Computed values

According to r2SCAN+D3(BJ), HfZrSe2Te2 (space group P-3m1) (+1% biaxial strain in the (0001) plane) has an out-of-plane strain ε_⊥ for the (0001) orientation of -0.505 %. According to PBEsol, Mn2NiPt9 (space group P-3m1) (biaxial ε_∥ = +2.4%, (0001) plane) has an out-of-plane strain ε_⊥ for the (0001) orientation of -1.876 %. According to r²SCAN, SnGe3Si6 (space group R3m) (-1.2% biaxial strain in the (0001) plane) has an out-of-plane strain ε_⊥ for the (0001) orientation of 0.472 %. At the r²SCAN level, Ni2Ga2Al (space group P-3m1) (biaxial ε_∥ = +1%, (0001) plane) shows an out-of-plane strain ε_⊥ for the (0001) orientation of -0.380 %. According to r2SCAN+D3(BJ), TiMo3S2Se6 (space group P3m1) (biaxial ε_∥ = -4.5%, (0001) plane) has an out-of-plane strain ε_⊥ for the (0001) orientation of 2.026 %. According to PBEsol, layered hexagonal MgMoN2 (biaxial ε_∥ = +3%, (0001) plane) has an out-of-plane strain ε_⊥ for the (0001) orientation of -0.955 %. At the r²SCAN level, Ge5SSe2Te2 (space group R3m) (+1% biaxial strain in the (0001) plane) shows an out-of-plane strain ε_⊥ for the (0001) orientation of -1.395 %. According to HSE06, InGa4PAs4 (space group R3m) (+0.75% biaxial strain in the (0001) plane) has an out-of-plane strain ε_⊥ for the (0001) orientation of -0.333 %. According to r²SCAN, Mo2GaC MAX phase (space group P63/mmc) (biaxial ε_∥ = +1%, (0001) plane) has an out-of-plane strain ε_⊥ for the (0001) orientation of -1.117 %. At the r²SCAN level, In2AlP3 (space group P-3m1) (biaxial ε_∥ = -2%, (0001) plane) shows an out-of-plane strain ε_⊥ for the (0001) orientation of 1.756 %. According to r2SCAN+D3(BJ), Hf2Ti2SSe7 (space group P3m1) (biaxial ε_∥ = +2%, (0001) plane) has an out-of-plane strain ε_⊥ for the (0001) orientation of -1.086 %. At the HSE06 level, GeS2 (space group P3121) (biaxial ε_∥ = -1.5%, (0001) plane) shows an out-of-plane strain ε_⊥ for the (0001) orientation of 0.424 %. According to r2SCAN+D3(BJ), Ti2ZrS4Se2 (space group P3m1) (biaxial ε_∥ = +1%, (0001) plane) has an out-of-plane strain ε_⊥ for the (0001) orientation of -0.493 %. At the r²SCAN level, InGaZnO4 (space group R3m) (biaxial ε_∥ = -3%, (0001) plane) shows an out-of-plane strain ε_⊥ for the (0001) orientation of 2.791 %. At the r²SCAN level, GaAl2P2As (space group P3m1) (+1.5% biaxial strain in the (0001) plane) shows an out-of-plane strain ε_⊥ for the (0001) orientation of -0.698 %. According to r²SCAN, wurtzite AlP (space group P63mc) (+2% biaxial strain in the (0001) plane) has an out-of-plane strain ε_⊥ for the (0001) orientation of -0.893 %.